Simulation summary

compound, symmetry, system, functional, result
FeCoB2, Pmma, (1+1) SL, PET-OMat-S (machine-learned potential), Voigt–Reuss–Hill shear modulus 139.9 GPa; E_Hill 358.8 GPa; polycrystalline Poisson's ratio ν (Hill average) 0.282; vL (polycrystal) 8.000 km s⁻¹; vt (polycrystal) 4.408 km s⁻¹; Debye temperature (elastic) 735.5 K
LiCuTa2O6, R-3, (2+2) SL, SevenNet-0+D3(BJ) (machine-learned potential), Voigt–Reuss–Hill shear modulus 71.88 GPa; E_Hill 190.5 GPa; polycrystalline Poisson's ratio ν (Hill average) 0.325; vL (polycrystal) 5.876 km s⁻¹; vt (polycrystal) 2.991 km s⁻¹; Debye temperature (elastic) 449.8 K
HfSeS, P3m1, (1+1) SL, PET-OMAD-S+D3(BJ) (machine-learned potential), Voigt–Reuss–Hill shear modulus 32.15 GPa; E_Hill 77.74 GPa; polycrystalline Poisson's ratio ν (Hill average) 0.209
Ir2Au3, Immm, -, MACE-MPA-0 (machine-learned potential), Voigt–Reuss–Hill shear modulus 44.86 GPa; E_Hill 124.5 GPa; highest Γ-point phonon frequency of the simulation cell 143.0 cm⁻¹